Computed values

[DFT-LDA] Lu2GaAlO6 [C2/m]: Lu-site bond distance averaged over the first neighbor shell = 2.207 angstrom
[PBE+D3(BJ)] Lu2PCl2Br [P2/m]: Lu-site bond distance averaged over the first neighbor shell = 2.621 angstrom
[DFT (PBE)] LuAlO3 [Cm]: Lu-site bond distance averaged over the first neighbor shell = 2.195 angstrom